DFT results

When monoclinic TaTh2AlO8 (P2) is calculated with r2SCAN with independent particles and HSE06's gap, the Abbe number is 43.3.